First-principles data

We ran r2SCAN+rVV10 shifted to the HSE06 gap on ordered PtBr$_{0.5}$Cl$_{0.5}$ (space group R3m, no. 160) and found that its n$_o$(589 nm) is 6.06 and its refractive index for 589 nm light polarised parallel to the c-axis is 4.36.

When Sr2RuPt3Ge4 (space group P-4m2) is calculated with r²SCAN (remark: metallic, and in good metals electrons carry most of the heat), the B/G is 2.31, the longitudinal speed of sound is 4.30 km/s, the speed of sound (transverse waves) is 2.25 km/s, the mean acoustic wave velocity is 2.52 km/s, the Θ$_D$ is 280 K and the κ$_{min}$ is 0.68 W/mK.